Computed values

[LAK on r2SCAN geometries] non-crystalline InGaZnO4 formed by cooling at 3 kelvin per picosecond, Ga atom (neighbours O at 1.80, 1.81 and 1.88 Å; H at 1.61 Å; nearest metal Ga at 3.01 Å; 1.61 Å from the defect) at an O vacancy holding one H (charge +1; as H on metal; the missing O was bonded to 2 In and 1 Ga; nearest metals Ga at 1.8 Å, In at 2.0 Å, In at 2.4 Å, Zn at 3.2 Å and Zn at 3.3 Å) (remark: such values missed their lab check; a learned potential made the glass): quadrupole coupling C_Q of ⁷¹Ga = -16.4 MHz, field-gradient asymmetry η = 0.46